We ran DD-RSH-CAM on a Te vacancy defect in Ag2 Se2 Sn1 Te1 [Cmc21, #36] and found that its (0/-1) charge transition level above the VBM is 0.53 eV and its (0/-1) charge transition level below the CBM is 0.46 eV.